{"formula": "monoclinic ordered HgS0.5Se0.5", "sg": "Cm", "case": "(001) biaxial strain, ε∥ = +2.4%, ε⊥ = 0", "xc": "GGA-PBEsol", "avg. NN distance rNN [angstrom]": 2.622, "shortest center-to-vertex distance in the Se coordination polyhedron [angstrom]": 2.680, "first-shell Se bond distance (max.) [angstrom]": 2.704}
{"formula": "L12 In3Sc", "case": "(111) biaxial strain, ε∥ = -1.5%, ε⊥ = 0", "xc": "r²SCAN", "avg. NN distance rNN [angstrom]": 3.132, "shortest center-to-vertex distance in the In coordination polyhedron [angstrom]": 3.132, "first-shell In bond distance (max.) [angstrom]": 3.164}
{"formula": "monoclinic Sn4S2SeTe", "sg": "Pm", "case": "using the Ge4S2SeTe cell parameters", "xc": "r2SCAN+rVV10", "avg. NN distance rNN [angstrom]": 2.638, "mean radius of the first coordination shell around the tin site [angstrom]": 2.638}
{"formula": "monoclinic BiInOF5", "sg": "C2/m", "case": "using the InSbOF5 cell parameters", "xc": "GGA-PBEsol", "avg. NN distance rNN [angstrom]": 2.143, "mean distance between the bismuth site and the 6 closest atoms [angstrom]": 2.189}
{"formula": "monoclinic Ta2Br", "sg": "C2/m", "case": "using the Ta2Cl cell parameters", "xc": "r²SCAN", "avg. NN distance rNN [angstrom]": 2.638, "mean distance between the bromine site and the 12 closest atoms [angstrom]": 2.985}
{"formula": "monoclinic Hf2S2SeTe", "sg": "Cm", "case": "+0.75% [010]/[100] shear strain", "xc": "r2SCAN+D3(BJ)", "remark": "doubtful: the cell may not be fully relaxed", "avg. NN distance rNN [angstrom]": 2.610, "shortest center-to-vertex distance in the Te coordination polyhedron [angstrom]": 2.839, "first-shell Te bond distance (max.) [angstrom]": 2.861}
{"formula": "W3GeSi5", "sg": "Cm", "case": "+3% shear strain between [001] and [010]", "xc": "GGA-PBE", "avg. NN distance rNN [angstrom]": 2.600, "shortest center-to-vertex distance in the Si coordination polyhedron [angstrom]": 2.588, "first-shell Si bond distance (max.) [angstrom]": 2.724}
{"formula": "hexagonal AlFe3", "sg": "P63/mmc", "case": "external pressure of 12 GPa", "xc": "GGA-PBEsol", "avg. NN distance rNN [angstrom]": 2.435, "minimum distance from Fe to any other atom [angstrom]": 2.412}